Simulation summary

Q: What does DFT-HSE06 give for the nickel interstitial in monoclinic HfO2 (total spin moment of 1 μB in the +3 charge state and 0 μB in the +2 charge state)?
A: The ΔQ (+3/+2) is 2.44 amu^½ Å and the maximum displacement of any atom between the q = +3 and q = +2 geometries is 0.21 angstrom.

Task: estimate the r²SCAN+rVV10 result for the reaction O-GeCl3* + H2O → O-GeCl2(OH)* + HCl (co-reactant's ligand exchange; following O-H* + GeCl4 → O-GeCl3* + HCl; the grafted Ge is bonded to one O of the surface) on SiO2(101) (α-cristobalite, 4.9 single silanols/nm²) (simulation cell of area 1.63 nm²).
Answer: vacuum-referenced highest occupied level of the unreacted slab -8.19 eV, position of the initial slab's lowest empty electronic state relative to E_vac -3.06 eV and μz(TS) − μz(initial surface) per cell with z pointing out of the surface -0.38 e Å

Task: estimate the DFT-r2SCAN result for a Zn atom (bonded to 4 O; 3.35 Å from the defect) at interstitial H (charge -1; as a hydroxyl; nearest metals Ga at 2.4 Å, Zn at 2.7 Å, Ga at 2.8 Å, Ga at 3.0 Å and Ga at 3.0 Å) in amorphous oxide of Ga and Zn in the atomic ratio 2:1 (remark: such values missed their lab check; a learned potential made the glass; metals trap two of the electrons; the sign means little, as η is near 1).
Answer: C_Q (e²qQ/h) of ⁶⁷Zn 16.5 MHz and quadrupolar asymmetry 0.93

Task: estimate the DFT-PBEsol result for the band of the Al-O stretch of O bonded to two Al and Ru (mixed with the Ru-O stretch of O bonded to two Al and Ru; one mode per cell) at the reacting site after the step O-H* + RuCp2 → O-Ru(C5H5)* + CpH on hydroxylated α-Al2O3(0001) surface with 15.3 bridging OH groups per nm² (simulation cell of 1.4 nm²) (remark: the product may have lower forms).
Answer: mean internuclear distance r of the bonds taking part in the stretch 1.783 angstrom

Task: estimate the rev-vdW-DF2 result for CH3CH2OH(ads) → CH2CH2OH(ads) + H(ads) on Ru(0001) with 1.3 nm⁻² of preadsorbed hexafluoroacetylacetonate (1.59 nm² cell, hfac: hexafluoroacetylacetonate).
Answer: length of the breaking C-H bond in the transition state 1.55 angstrom, magnitude of the imaginary vibrational wavenumber at the saddle point, slab kept rigid 971 1/cm, net atomic Bader charges summed over the adsorbate in the transition state -0.04 e and zero-point energy correction to the forward activation energy -0.16 eV

Q: What does harmonic transition-state theory on r²SCAN+rVV10//rev-vdW-DF2 give for the reaction SiH4* → SiH3* + H* on Si-terminated CoSi2(111) precovered with 6.3 CH2CHCH2 per nm² (1.12 nm² cell) (remark: the same calculation in rev-vdW-DF2 missed its lab check on clean surfaces' barriers; the surface itself rearranges; the barrier may be too high, as the path starts above the reactants' lowest state; the layer rearranges into a higher form than its reference, and a lower one may exist; the search may have missed a lower arrangement of the layer; the barrier may be too low, as DFT didn't follow the whole path)?
A: The 200 °C forward rate constant, log10(k/s⁻¹) is -14.2, the 300 °C forward rate constant, log10(k/s⁻¹) is -9.8 and the 400 °C forward rate constant, log10(k/s⁻¹) is -6.7.

Task: estimate the DFT-HSE06 result for interstitial O near the a-HfO2/a-In2O3 interface (1.1 Å into the amorphous In2O3 from interface 2, bonded to 2 In + 1 O at charge +2, bonded to 1 Hf + 3 In at charge -2) (remark: one site in one model; the defect moves or rebonds away from this site; this method missed its lab check).
Answer: isotropic 17O hyperfine parameter at the most spin-polarized atom in charge state -1 -78.4 MHz

Task: estimate the DFT-r2SCAN result for an In atom (bonded to 6 O; 3.84 Å from the defect) at an O vacancy (charge 0; the missing O was bonded to 2 In and 1 Ga; nearest metals Ga at 1.6 Å, In at 1.9 Å, In at 2.6 Å, Ga at 3.1 Å and In at 3.6 Å) in amorphous oxide of In and Ga in the atomic ratio 2:1 (remark: such values missed their lab check, which had only other elements; a learned potential made the glass).
Answer: ¹¹⁵In quadrupolar coupling constant C_Q -237 MHz and quadrupolar asymmetry 0.72

Q: What does r²SCAN+rVV10 give for a surface O atom (bonded to H and 2 Zr; 0.1 Å above the adsorbate-free surface's top heavy atom) beside reacted H2Se (split into HSe (on Zr) and H (on O)) on bare m-ZrO2(-111) surface (at a coverage of 0.75/nm²) (remark: other products may be lower)?
A: The interatomic distance between bonded O and H atoms is 0.96 angstrom, the shortest O–Zr bond is 2.17 angstrom and the d_max(O–Zr) is 2.21 angstrom.

Task: estimate the r²SCAN+rVV10 result for HF-loaded (4.0 per nm²) AlN(0001) with 75 % F coverage relative to top-layer Al (cell area 1.00 nm²) (remark: a rebuilt layer, which a real surface needn't reach; the polar slab has an unscreened field).
Answer: mean Bader charge of lifted surface Al bonded to 3 F from the added atoms, before modification 2.52 e, mean q_Bader(Al) after modification, lifted surface Al bonded to 3 added F atoms 2.64 e, mean length of the intact back bonds to F before the modification (lifted surface Al bonded to 3 F of the added atoms) 2.103 Å and mean length of the intact back bonds to F after the modification (lifted surface Al bonded to 3 F of the added atoms) 1.864 Å

Q: What does BEEF-vdW on rescaled rev-vdW-DF2 geometries give for subsurface interstitial C under the N-terminated ε-TaN(10-11) surface (1.2 C atoms/nm², most stable site 2.15 to 4.3 Å deep) (remark: the same calculation in rev-vdW-DF2 missed its lab check on pure metals; metastable, as a structure with a displaced host atom lies lower)?
A: The carbon absorption energy from CH4 gas with release of 2 H2 to the gas phase (positive = endothermic) is 5.26 eV and the energy relative to adsorbed C is 3.45 eV.

Q: What does DFT (LDA) give for polar orthorhombic (Pca21) ZrO2 with Tb on 6.25% of the cation sites and compensating vacancies on 1.56% of the O sites (stress-free, one quasi-random Zr30Tb2O63 cell, lowest unconstrained path found for polarization reversal in 32 formula units) (remark: not checked against measurements)?
A: The polarization switching barrier is 14.6 meV per formula unit.